Calculated properties

We ran r2SCAN with HSE06 band edges on the point defect Fe_V in zircon-type BiVO4 (remark: further charges may be stable) and found that its (+/2+) level relative to the valence band maximum is 0.19 eV, its (+/2+) level's depth below the conduction band minimum is 3.55 eV, its (2-/+) level relative to the valence band maximum is 1.38 eV and its (2-/+) level's depth below the conduction band minimum is 2.36 eV.
When the point defect O_i in β-TeO3 (in equilibrium with the phases into which the crystal would decompose) is calculated with r2SCAN with HSE06 band edges, the formation energy with the Fermi level at midgap is 2.79 eV.
We ran r2SCAN+rVV10 with HSE06 band edges on the point defect V_Se in La10Se19 (lanthanum selenide) (space group P42/n) (site 8g at 0.07 0.61 0.75, in the growth that favours it most) (remark: further charges may be stable) and found that its E_form at the VBM (q = +2) is 0.21 eV, its E_form at the VBM (q = +1) is 0.67 eV, its E_form at the VBM (q = 0) is 0.68 eV, its E_form at the VBM (q = -1) is 1.69 eV and its E_form at the VBM (q = -2) is 2.61 eV.
When Ba2Rh2Ga intermetallic (space group R-3m) is calculated with r2SCAN+rVV10, the exfoliation energy is 30.2 meV Å⁻², the energy of exfoliation is 99 meV per atom, the exfoliation energy E_exf referenced to a more stable stacking sequence is 32.1 meV Å⁻², the monolayer DOS at EF is 0.63 per eV per atom and the work function of the layer is 2.63 eV.
When a (010)-oriented surface of CaYCuSe3 (calcium yttrium copper selenide) (space group Cmcm) (Ca-terminated, with 2 Se beneath, from the bulk band edges) is calculated with DFT-HSE06, the conduction band minimum below the vacuum level is 2.19 eV.
When the (110) surface of Ca3Mn2O7 (space group Cmc21) (ending in O (out of CaO) over Ca (out of CaO) and O, from the bulk band edges) is calculated with r2SCAN+U, the conduction band minimum below the vacuum level is 4.53 eV.
When a nearest-neighbor Hf_Ge–Y_Ge pair in alpha-quartz GeO2 (space group P3121) is calculated with DFT-HSE06 (remark: the host may rearrange around Hf_Ge–Y_Ge(+1); a lower state of Hf_Ge–Y_Ge(+1) may be missing; Y_Ge can rearrange into a lower defect; the host may rearrange around Y_Ge(+1)), the E_bind for Hf_Ge^× + Y_Ge^• → (Hf_Ge–Y_Ge)^• (positive means attraction) is 0.39 eV.
We ran DFT-HSE06 on a nearest-neighbor F_C–O_i pair in 4H-SiC and found that its (0/+) level relative to the valence band maximum is 2.84 eV and its (0/+) level's depth below the conduction band minimum is 0.30 eV.
When the (010) surface of Mn2As2O7 (space group C2/m) (ending in Mn over 2 O, from the bulk band edges) is calculated with DFT-HSE06, the ionization energy is 6.88 eV.
We ran r2SCAN with HSE06 band edges on Si on Ga's site in Ga7AlP8 (space group F-43m) (site 4a at 0 0 0, in the growth that favours it most) and found that its formation energy with the Fermi level at midgap is 0.18 eV.
When interstitial Se in WSeS (space group P-6m2) (in the growth that favours it most) is calculated with r2SCAN+rVV10 with HSE06 band edges, the formation energy with the Fermi level at midgap is 3.97 eV.
When a (0001)-oriented surface of Ca2NiAl3 intermetallic (space group P63/mmc) (terminated by half a plane of Ni, with Ca beneath) is calculated with DFT-r2SCAN, the outward relaxation of surface Ni atoms relative to the slab center is -0.55 Å.